DFT results

ωB97X-D3(BJ) predicts that the transition state of the gas-phase abstraction Ir(acac)(CO)2 + OH → Ir(CH3C(O)CHC(CH2)O)(CO)2 + H2O (doublet path; acac: acetylacetonate) has an imag. freq. (abs. value) of 1190 cm⁻¹, a length of the additional C-O bond between the two reactants of 2.50 angstrom, a MBO(C–O) for the additional bond between reactants 1 and 2 of 0.13, a Hirshfeld charge of the first reactant fragment of 0.09 e and a fragment spin population of reactant 1 of 0.37.
ωB97X-D3(BJ) predicts that the transition state of the gas-phase abstraction Ru(cymene)(tmm) + H → Ru(cyclo[C(CH(CH3)2)CHCHC(CH2)CHCH])(tmm) + H2 (doublet path; cymene: p-cymene, tmm: trimethylenemethane) has an imag. freq. (abs. value) of 1512 cm⁻¹, a Hirshfeld charge of the first reactant fragment of 0.04 e and a fragment spin population of reactant 1 of 0.54.